r2SCAN gives monoclinic CaCr₂Se₄ (calcium chromium selenide) (P2/m, #10) a mean atomic volume of 22.9 A^3/atom.

r2SCAN gives Ca3PtGe3 (C2/m) a N(E_F) of 0.27 per eV per atom.